Calculated properties

We ran r²SCAN on the (110) surface of LaVMnB6 (space group Imm2) and found that its electron work function is 3.36 eV.
When the (10-10) face of NbWFe4 intermetallic (space group #186) is calculated with GGA-PBEsol, the electron work function is 4.41 eV.